α-LiGaO2, uniaxially strained by -1.5% along [0001], zero transverse strain / PBEsol (remark: without LO-TO splitting) / highest optical phonon frequency at Γ: 572 cm⁻¹
SnSi3O8 in C2/m / r²SCAN / calculated density: 5.216 g/cc / avg. NN distance rNN: 1.804 angstrom / length of lattice vector a: 8.560 angstrom / lattice constant b: 5.666 angstrom / lattice parameter c: 4.347 angstrom / cell angle beta (conventional cell): 91.71 °
PdCrO2 in C2/m, biaxially strained by -1.5% in the (010) plane / MACE-MPA-0 (machine-learned potential) / strain energy: 5.202 meV atom⁻¹ / ⟨σ∥⟩ (tension positive): -4.743 GPa
anti-NiAs-type NbN / PBE / density of states within about 0.2 eV of the Fermi energy: 0.197 states/eV per atom / mean Fermi speed: 4.755 10⁵ m/s
Ge2Sb2SeTe4 in Cm / r²SCAN / volume: 31.2 Å^3/atom
Cd2Hg3Se2Te3 in Imm2, biaxially strained by +1.5% in the (001) plane / Stillinger-Weber (force field) / strain energy: 2.590 meV atom⁻¹ / ⟨σ∥⟩ (tension positive): 0.873 GPa
MgLi2In in Fm-3m / PBE / density of states within about 0.2 eV of the Fermi energy: 0.312 states/eV per atom / mean Fermi speed: 9.965 10⁵ m/s
VSnSe4, 2D sheet / PBEsol / magnetization M: 0.09 μ_B/atom
MnAlF5 in Cmcm, no spin / PBEsol / total energy relative to the ferromagnetically initialized calculation: 3215 meV per Mn atom
NaCuH2S2 in Pccm, +0.5% biaxial strain in the (010) plane / HSE03 / calculated smallest valence-to-conduction band gap at the same k-point: 2.821 eV
BiIn3SeTe5 in Cm / HSE06+D3(BJ)-ATM (remark: doubtful: the step to a band edge, which was taken from another method's bands, may not hold here) / calculated E_gap: 0.00 eV
Zn2NBr, 2D sheet, isotropic in-plane strain of +1% / LDA / IP: 4.25 eV
Pb2Pd3Ge in R-3m / SevenNet-0 (machine-learned potential) / lowest ω_opt(Γ) (< 0 if imaginary): -34.80 cm⁻¹
tetragonal WSi2 in I4/mmm / PBE / bulk modulus K: 219 GPa [measured: bulk modulus = 222 GPa]
Ru2Ge3 in P-4c2, +1.5% biaxial strain in the (001) plane / LDA (remark: doubtful: the gap is so narrow that the bands may be inverted) / hole eff. mass (directional harmonic avg.): 0.296 m_e
In3GaPSb2As in Pmm2 / PET-OMat-S (machine-learned potential) / volume: 30.6 Å^3/atom